ZnInGaO4 (R3m, rhombohedral), Er atom occupying an In lattice site, ordered model, neutral, 1e20 defects/cm³; PBEsol (partly with r2SCAN force constants) + T-matrix and Boltzmann transport (remark: the same calculation in r2SCAN missed its lab check; the real, disordered material conducts heat much less well); ⟨τ_ph-def⁻¹⟩ at 2 THz (IFC perturbation only): 0.90 ns⁻¹; ⟨τ_ph-def⁻¹⟩ at 3 THz (IFC perturbation only): 9.3 ns⁻¹
fourth intermediate in the aqueous oxidation of the In-P bond of In(OH)2(H2O)-PH2 (a cluster model of InP) by H2O2, 2 further explicit waters, etchant at 1 mol/L, multistep oxidation; at this point: with the bond whole and a new group other than water on the metal after the oxidant has split; ωB97M-V/SMD//B3LYP-D4; In–P(leaving group) Wiberg bond index: 0.72; q_IAO(central In): 1.39 e; leaving P atom charge (IAO): 0.89 e
freestanding HfO₂ membrane with (001) faces and 6 cation layers, derived from the polar oIII polymorph (Pca2_1), polar axis c, 1×2 cell, with 2 × (OH⁻ added on the positive face and H⁺ added on the negative face), doped with 1 N for O and 1 F for O per 52 Å² cell, dopants in the outermost cation layer at the polarization's positive face; r2SCAN+rVV10 (remark: not checked against measurements; includes a lasting rearrangement of the host); layer-resolved mean bond-vector change on doping, cation layer 1 from the positive polar surface: 0.07 angstrom; layer-resolved mean bond-vector change on doping, cation layer 2 from the positive polar surface: 0.03 angstrom; layer-resolved mean bond-vector change on doping, cation layer 3 from the positive polar surface: 0.01 angstrom; layer-resolved mean bond-vector change on doping, cation layer 4 from the positive polar surface: 0.00 angstrom; layer-resolved mean bond-vector change on doping, cation layer 5 from the positive polar surface: 0.00 angstrom; layer-resolved mean bond-vector change on doping, cation layer 6 from the positive polar surface: 0.00 angstrom
monoclinic zirconium(IV) oxide, Hg atom occupying a Zr lattice site (HgZr), charge -1, spin 1/2, about C1 symmetry, nucleus: O with 3 Zr at 2.15 to 2.25 Å and 1 Hg at 2.22 Å, 4.37 Å from the atom with the most spin; DFT-HSE06 (remark: this charge is never the stable one); principal component of A(¹⁷O) with the smallest absolute value: -12.1 MHz; principal component of A(¹⁷O) with the second-largest magnitude: -12.3 MHz; oxygen-17 hyperfine interaction tensor eigenvalue farthest from zero: -55.9 MHz; core-polarization contribution to the ¹⁷O isotropic hyperfine coupling constant: 12.3 MHz
single Sr atom on freestanding 1T-ZrS₂ monolayer with two S vacancies at nearest sites on opposite faces; r2SCAN+rVV10 (remark: not checked against measurements; the empty opening is metastable; assumes that the spin changes freely); out-of-plane migration barrier through the layer from the landing site: 1.62 eV
α-cristobalite SiO₂ (101) with silanol number α_OH = 4.9 nm⁻² (single silanols), surface O atom (bonded to H and Si, and to Ru of the adsorbate; level with the adsorbate-free surface's top heavy atom) beside the adsorbed product of the step O-Ru(C5H5)* + HCOOH → O-Ru(O2CH)* + CpH (earlier: RuCp2 binds at O-H and loses Cp as CpH), coverage 0.61 per nm²; r2SCAN+rVV10 (remark: the product may have lower forms); bond length d(O-H): 0.96 angstrom; bond length d(O-Si): 1.68 angstrom; surface–adsorbate O–Ru bond length: 2.17 angstrom
4H-carborundum (P6₃mc, hexagonal), Cd atom occupying a Si lattice site (CdSi), 4H polytype, charge -1, spin 1/2, on the hexagonal site of Si, about C1 symmetry, nucleus: Cd with 4 C at 2.13 to 2.22 Å, part of the defect, 2.22 Å from the atom with the most spin; PBEsol on HSE06 geometries (remark: the isotropic part lacks core polarization); isotropic part of the hyperfine interaction with cadmium-111: 112 MHz; axial hyperfine parameter b of ¹¹¹Cd (defined by A∥ = a + 2b): -68.7 MHz
net reaction Ni(CO)₄(g) + Al(CH₃)₃(g) = NiAl(s) + 4CO(g) + 3CH₃(g); CCSD(T) with measured sublimation enthalpies and rev-vdW-DF2's formation energy of the solid; reaction enthalpy at 298 K: 5.61 eV
GeSi3 (P-4m2), Sr on Si's site, an ordered alloy, on the 2g site with 2 Si + 2 Ge neighbours at a mean 2.38 Å; DD-RSH-CAM (remark: a charge may not be stable; may be too deep; this method missed its lab check); transition level ε(−1/−2) measured down from the CBM: 0.00 eV
shorted capacitor of polar (Pca21) Hf0.5Zr0.5O2 (001) on Ti-ended TiN(111) and under Pd(111), 8 cation planes thick, ordered alloy, rock-salt TiN and fcc Pd strained to fit the film, abrupt single-domain model, polarization counted from cubic fluorite; r2SCAN+rVV10 (remark: not checked against measurements); lower principal strain of the bottom electrode to fit the film (positive if tensile): 1.2 %; higher principal strain of the bottom electrode to fit the film (positive if tensile): 1.4 %; lower principal strain of the top electrode to fit the film (positive if tensile): -4.9 %; higher principal strain of the top electrode to fit the film (positive if tensile): 5.4 %
fluorinated α-Al₂O₃(0001) with 10.2 F/nm², ligand transfer F* + Zn(CH3)2 → CH3* + ZnF(CH3), which hands CH3 to a top Al atom (originally bonded to 2 O and 2 F), 1.37 nm² cell; transition-state theory on r2SCAN+rVV10 (remark: this method missed its lab check on barriers; the products lie above the transition state; the starting site has a lower form); log10 of the rate constant (s⁻¹) from the adsorbed state at 150 °C: 10.7; log10 of the rate constant (s⁻¹) from the adsorbed state at 250 °C: 10.9; log10 of the rate constant (s⁻¹) from the adsorbed state at 350 °C: 11.1
RhCl(CO)₂ on the (211) surface of rhodium precovered with 5.6 chlorine atoms per nm², 1.07 nm² cell; r2SCAN+rVV10//rev-vdW-DF2 (remark: the same calculation in rev-vdW-DF2 missed its lab check on clean surfaces; the layer rearranges into a higher form than its reference, and a lower one may exist; the slab's lower magnetic state isn't used); surface binding energy of the adsorbate, E_b (negative if bound): -3.68 eV
adsorbate-free rutile-type GeO₂(110), ordered monolayer of the phosphonic acid C18H39O3P (R-PO(OH)2 → RPO3H* + H*, R = octadecyl, H* on a surface anion), 4.2 molecules per nm², 3 per cell; r2SCAN+rVV10 on rev-vdW-DF2 geometries (remark: not checked against measurements; sensitive to the slab's thickness; not every molecule is bonded to the surface; protons moved, so the layer isn't quite the equation's product); SAM formation energy per molecule vs the unfunctionalized surface and gas-phase precursor (negative if exothermic): -4.18 eV
diamond cubic elemental silicon (Fd-3m, cubic), Ga-Cr pair (Ga_Si–Crᵢ), net spin 4 μB at charge +1 and 5 μB at charge 0; DFT-HSE06 (remark: such energies were too low in their lab check); vertical emission energy for radiative electron capture at charge state +1: 0.80 eV; Franck-Condon photoionization energy for electron release from charge 0: 0.94 eV; vertical luminescence energy for valence-band hole capture, initial defect charge 0: 0.20 eV; vertical photoionisation energy for hole release from charge state +1: 0.34 eV
Bi solute atom in the Σ9 (114)/[1-10] symmetric tilt GB of face-centred cubic Cu, one solute atom per 1.08 nm²; DFT-PBEsol (remark: the same calculation in r2SCAN missed its lab check); impurity segregation energy from substitutional solution in bulk copper, energetically most favourable site (negative if bound): -1.00 eV
amorphous Ga-Zn oxide (Ga:Zn = 2:1), Ga atom (bonded to 4 O; 3.67 Å from the defect) at interstitial H (charge -1; as H on metal; nearest metals Ga at 1.6 Å, Ga at 2.7 Å, Zn at 2.8 Å, Zn at 3.0 Å and Ga at 3.0 Å); DFT-r2SCAN (remark: not checked against measurements; a learned potential made the glass; usually not the lowest form at this charge; includes a lasting rearrangement of the glass; without the cell's charged background, about 0.2 eV higher per unit of positive charge; with the core hole its sign may differ); initial-state Ga 1s core-level binding energy shift relative to the Ga average in the defect-free film: 0.36 eV; initial-state gallium 1s core-electron binding energy minus that of the same atom without the defect: 0.01 eV
Ta(CH₃)₃Cl₂* dissociation into Ta(CH₃)₃Cl* and Cl* on Al-terminated Al₃Ta(110) with 17.9 preadsorbed Ta atoms per nm², 1.4 nm² cell; rev-vdW-DF2 (remark: this method missed its lab check on clean surfaces' barriers; it may split as it lands); transition-state energy relative to the adsorbed reactant: 0.22 eV
bare hexagonal La2O3(0001), O atom (in CHO2; bonded to C, and to La of the surface; accepting an H bond from O) of reacted HCOOH (split into CHO2 (on La) and H (on O)), coverage 0.83 per nm²; r2SCAN ΔSCF on r2SCAN+rVV10 geometries (remark: its lab check passed, but had no case like this; other products may be lower; a little less sure, as it converged slowly); binding energy E_b of the oxygen 1s level with respect to the vacuum level of the surface without adsorbates (calibrated to one measured line): 536.40 eV
tetragonal Al₃Hf (I4/mmm, tetragonal), free-standing (112) nanofilm (thickness 1.41 nm), D022 structure, 6 atomic layers, 300 K, current along [1-10]; PBEsol on rescaled r2SCAN geometries (remark: not checked against measurements); ballistic conductance per unit width at E − E_F = -0.2 eV: 5.52 G₀/nm; ballistic conductance per unit width at E − E_F = -0.1 eV: 5.81 G₀/nm; ballistic conductance per unit width at E − E_F = +0.1 eV: 6.64 G₀/nm; ballistic conductance per unit width at E − E_F = +0.2 eV: 5.80 G₀/nm
the reaction (CH3)3CNH2* → (CH3)3CNH* + H* on Mo(110) precovered with 10.7 CO per nm², 1.12 nm² cell; RPBE//rev-vdW-DF2; transition-state energy relative to the adsorbed reactant: 3.48 eV; transition-state energy referenced to the vapor-phase reactant: 3.53 eV
fluorinated wurtzite ZnO(10-10) (F coverage 11.9 nm⁻²), Cl atom (bonded to 3 Zn of the surface) of reacted TiCl4 (split into Cl3Ti (on F, O and Zn) and Cl (on Zn)), coverage 0.75 per nm²; HSE06 ΔSCF on r2SCAN+rVV10 geometries (remark: its lab check passed, but had no case like this; the surface is metastable, as it has a lower form; other products may be lower); binding energy E_b of the chlorine 2p3/2 level with respect to the vacuum level of the surface without adsorbates (calibrated to one measured line): 206.14 eV
adsorbate-free rutile-type SnO₂(110), ordered monolayer of the phosphonic acid C8H19O3P (R-PO(OH)2 → RPO3H* + H*, R = octyl, H* on a surface anion), 3.11 molecules per nm², 2 per cell; optB88-vdW on rev-vdW-DF2 geometries (remark: this kind of calculation missed its lab check; sensitive to the slab's thickness; such changes were mostly too negative; a proton has passed between the heads, so the equation gives their average form); work function change upon coating (vacuum level shift, no band bending): -1.38 eV
thermal ALD cycle HfBr₄ → purge → H₂ → purge → NH₃ → purge for HfN on the Hf/N-terminated (100) surface of HfN, doses: 10 Pa for 2 s then 100 Pa for 10 s then 100 Pa for 10 s, with 5 s purges; a mean-field microkinetic model on RPBE//rev-vdW-DF2 (worse than guessing on published processes) (remark: this model missed its lab check; the model lacks some of a nitride's states, so a lack of growth may be false; no growth of HfN; that may be false, as this functional puts deposition too far uphill); net Hf growth per cycle at 400 °C: 0.045 atoms/nm²; net N growth per cycle at 400 °C: 0.060 atoms/nm²
HCOOH adsorbed on fluorinated bixbyite Y2O3(111), with 3.1 bridging F per nm², coverage 0.52 per nm², reacted: split into CHO2 (on Y) and H (on O), 1 O-H bond opened; HSE06-D3//r2SCAN+rVV10 (remark: not checked against measurements; other products may be lower); adsorption energy with surface reaction, referenced to the gas-phase molecule (exothermic negative): -2.70 eV
amorphous In-Ga-Zn oxide (In:Ga:Zn = 2:1:3), Zn atom (bonded to 4 O at 1.93 to 2.01 Å), defect-free, quenched sample 3; DFT-r2SCAN (remark: such values missed their lab check; a learned potential made the glass); nuclear quadrupole coupling constant C_Q of ⁶⁷Zn: 24.7 MHz; η_Q: 0.35
amorphous In-Ga-Zn oxide (In:Ga:Zn = 3:2:1), O atom (bonded to 2 Ga and 1 Zn; 3.41 Å from the defect) at an O vacancy holding two H (charge +2; as one H on metal and a hydroxyl; the missing O was bonded to 2 In, 1 Ga and 1 Zn; nearest metals Zn at 1.8 Å, Ga at 1.9 Å, In at 2.8 Å, In at 2.8 Å and In at 3.2 Å); HSE06 on r2SCAN geometries (remark: such values missed their lab check; a learned potential made the glass; the sign means little, as η is near 1); ¹⁷O C_Q: 5.09 MHz
H at an interstitial site in amorphous In-Ga-Mg oxide (In:Ga:Mg = 1:1:1 at. ratio), charge +1, as a hydroxyl whose O is bonded to Ga at 1.83 Å, Mg at 1.96 Å, with the next O 1.67 Å from H; DFT-r2SCAN (remark: a learned potential made the glass; this method's wavenumbers just missed their lab check); ν_O-H (harmonic): 3391 1/cm; d(O–H): 0.979 angstrom; Bader charge on H: 0.64 e
isolated system of one neutral lanthanum atom and one neutral rhenium atom, lowest electronic state found, spin-unrestricted; scalar-relativistic MP2 (remark: less sure, as one determinant describes the pair poorly; unlike r2SCAN's); number of excess majority-spin electrons at a distance of 2.2 Å: 0.00
the reaction Ni(CH2CHCH2)Cp(g) + 3/2 CH3OH(g) → Ni(s) + 8/3 CH3CHCH2(g) + 3/2 CO(g); r2SCAN+rVV10//rev-vdW-DF2 (remark: this method missed its lab check, putting depositions too far uphill); E_elec(products) − E_elec(reactants): 0.23 eV; Gibbs reaction energy at 200 °C, all gases at 1 bar each: -1.34 eV; Gibbs reaction energy at 300 °C, all gases at 1 bar each: -1.64 eV; Gibbs reaction energy at 400 °C, all gases at 1 bar each: -1.93 eV
a-InGaZnO (In:Ga:Zn = 5:1:6), Zn atom (bonded to 4 O; 2.41 Å from the defect) at interstitial H (charge -1; as a hydroxyl; nearest metals Zn at 2.4 Å, In at 2.4 Å, Zn at 2.4 Å, In at 2.5 Å and Zn at 2.9 Å); DFT-r2SCAN (remark: not checked against measurements; a learned potential made the glass; the structure isn't a minimum in HSE06; it may ionize in a larger cell; metals trap two of the electrons, and in HSE06 such forms are almost never as stable as charge +1; without the cell's charged background, about 0.2 eV higher per unit of positive charge; with the core hole its sign may differ); initial-state Zn 1s core-level binding energy shift relative to the Zn average in the defect-free film: 0.11 eV; initial-state zinc 1s core-electron binding energy minus that of the same atom without the defect: 0.18 eV
reaction Ru(EtCp)(dmpd)* → Ru(dmpd)* + (EtCp)* on Ru(0001) precovered with 1.3 dmpd per nm², 1.59 nm² cell, dmpd: 2,4-dimethylpentadienyl; harmonic transition-state theory on rev-vdW-DF2 (remark: this method missed its lab check on clean surfaces' barriers; the path may rise further; a lower path may have been missed; only an estimate, as no saddle converged; may be too fast, as any rise to the separated fragments isn't counted); log10 of the forward rate constant in s⁻¹ at 200 °C: -7.0; log10 of the forward rate constant in s⁻¹ at 300 °C: -3.5; log10 of the forward rate constant in s⁻¹ at 400 °C: -1.0; log10 of the reactive uptake coefficient at 300 °C, excluding site blocking by the layer: -10.9
clean GaN(10-10), surface Ga atom (bonded to 3 N, and to C of the adsorbate; 0.1 Å above the adsorbate-free surface's top heavy atom; one of 2 alike) beside reacted AlEt3 (split into C2H5Al (on Ga and N) and 2 × C2H5 (on Ga)), coverage 1.01 per nm²; r2SCAN ΔSCF on r2SCAN+rVV10 geometries (remark: its lab check passed, but had no case like this; other products may be lower); Ga 2p3/2 relative binding energy (substrate line set to zero): -0.02 eV; initial-state contribution to the substrate-referenced gallium 2p3/2 binding-energy shift: -0.06 eV; ΔBE_final(Ga 2p3/2) vs. substrate peak: 0.04 eV